With transition-state theory on HSE06-D3(BJ)//r2SCAN+rVV10, we obtain for the reaction Zr-O-H* + LaCp3 → Zr-O-La(C5H5)2* + CpH (next cycle's ligand exchange; following O-H* + ZrCl4 → O-ZrCl3* + HCl and then O-ZrCl3* + H2O → O-ZrCl2(OH)* + HCl and then O-ZrCl2(OH)* + H2O → O-ZrCl(OH)2* + HCl and then O-ZrCl(OH)2* + H2O → O-Zr(OH)3* + HCl; the grafted Zr is bonded to one O and one OH of the surface) on α-cristobalite SiO2(101) surface with 4.9 single silanol groups/nm² (calculated in a cell of 1.63 square nanometers) (remark: r2SCAN+rVV10 missed its lab check on barriers; the products lie above the transition state) a log10 of the rate constant (s⁻¹) for reaction from the adsorbed state at 100 °C of 4.4, a log10 of the rate constant (s⁻¹) for reaction from the adsorbed state at 200 °C of 6.2, a log10 of the rate constant (s⁻¹) for reaction from the adsorbed state at 300 °C of 7.4 and a log10 of the rate constant (s⁻¹) for reaction from the adsorbed state at 400 °C of 8.2.
Calculations on the reaction N-Zr(NEtMe)3* + NH3 + NH3 → N-Zr(NH2)(NEtMe)2* + HNEtMe + NH3 (co-reactant's ligand exchange; following N-H* + Zr(NEtMe)4 → N-Zr(NEtMe)3* + HNEtMe; the grafted Zr is bonded to one NH and one NH2 of the surface) on β-Si3N4(0001) with 6.0 NH2 and 6.0 NH per nm² (1.50 nm² cell) with transition-state theory on HSE06-D3(BJ)//r2SCAN+rVV10 (remark: r2SCAN+rVV10 missed its lab check on barriers; a higher saddle may lie on the way) yield a log10 of the rate constant (s⁻¹) for reaction from the adsorbed state at 100 °C of -4.1, a log10 of the rate constant (s⁻¹) for reaction from the adsorbed state at 200 °C of -0.8, a log10 of the rate constant (s⁻¹) for reaction from the adsorbed state at 300 °C of 1.4 and a log10 of the rate constant (s⁻¹) for reaction from the adsorbed state at 400 °C of 2.9.